At the OFR2 level, SrCu$_2$AsSb (#129) (remark: doubtful: it includes the strain energy of another functional's geometry) shows a formation energy from the elements of -0.5 eV atom⁻¹. At the DFT (PBEsol) level, La$_6$Mn$_2$InGaS$_{14}$ (#143) (remark: not the ground state) shows a formation energy from the elements of -1.6 eV atom⁻¹. At the DFT (PBEsol) level, Cs$_2$La$_2$SnPbF$_{12}$ (#143) shows a formation energy from the elements of -3.2 eV atom⁻¹. According to vdW-DF, B$_3$PN$_2$ (#63) (remark: doubtful: it includes the strain energy of another functional's geometry) has a formation energy from the elements of -0.7 eV atom⁻¹. According to r²SCAN+D3(BJ), Hf$_2$S$_3$Te (#6) has a formation energy from the elements of -1.6 eV atom⁻¹. According to PET-OMAD-S (machine-learned potential), SnGeSi$_6$ (#111) has a formation energy from the elements of 0.1 eV atom⁻¹. At the r²SCAN+D3(BJ) level, SrCa$_2$Cu$_9$ (#12) shows a formation energy from the elements of -0.1 eV atom⁻¹. According to r2SCAN meta-GGA, Li$_4$Ti$_4$Pt$_4$AlGa$_3$ (#107) has a formation energy from the elements of -0.6 eV atom⁻¹. According to r2SCAN meta-GGA, MnFe$_3$Al$_2$B$_4$ (#8) has a formation energy from the elements of -0.3 eV atom⁻¹. At the MS-PBEl level, Pt2SnBi (Pmmn) (remark: doubtful: it includes the strain energy of another functional's geometry) shows a formation energy from the elements of -0.4 eV atom⁻¹. At the MACE-MPA-0 (machine-learned potential) level, NiCuSb2 (P-3m1) shows a formation energy from the elements of -0.1 eV atom⁻¹. At the r²SCAN+D3(BJ)-ATM level, a two-dimensional (2D) nanosheet of monoclinic Re1 S3 Se3 W2 (Cm) (number of layers: 1) (remark: doubtful: it includes the strain energy of another functional's geometry) shows a formation energy from the elements of -0.6 eV atom⁻¹. At the DFT-LDA level, Pu$_2$ZnGa$_3$ (#166) (remark: doubtful: it includes the strain energy of another functional's geometry) shows a formation energy from the elements of -0.4 eV atom⁻¹. According to DFT (PBEsol), BaSrSnTe3 (C2) has a formation energy from the elements of -1.2 eV atom⁻¹. At the r2SCAN meta-GGA level, Ge$_4$Sn$_4$SeS$_3$Te$_4$ (#6) (remark: doubtful: it includes the strain energy of another functional's geometry) shows a formation energy from the elements of -0.2 eV atom⁻¹. According to r2SCAN meta-GGA, Ca4LaSe5 (I4/mmm) has a formation energy from the elements of -2.3 eV atom⁻¹. At the DFT (PBEsol) level, YScGe$_4$ (#13) shows a formation energy from the elements of -0.5 eV atom⁻¹. According to r²SCAN+SOC, CaPtP (#198) has a formation energy from the elements of -1.2 eV atom⁻¹. According to DFT (PBEsol), Li9Sb2As (Immm) has a formation energy from the elements of -0.7 eV atom⁻¹. At the r²SCAN+D3(BJ) level, LaPtInGa$_2$ (#129) shows a formation energy from the elements of -0.9 eV atom⁻¹. At the SevenNet-0 (machine-learned potential) level, Ti$_3$IrCo$_2$ (#164) shows a formation energy from the elements of -0.6 eV atom⁻¹. According to r2SCAN meta-GGA, YNi2Cu4 (I4/mmm) has a formation energy from the elements of -0.1 eV atom⁻¹. At the MS-B86bl level, BaSr$_2$Al$_2$SnO$_9$ (#164) shows a formation energy from the elements of -2.3 eV atom⁻¹. At the r2SCAN meta-GGA level, Ge2Si5 (C2/m) shows a formation energy from the elements of 0.0 eV atom⁻¹.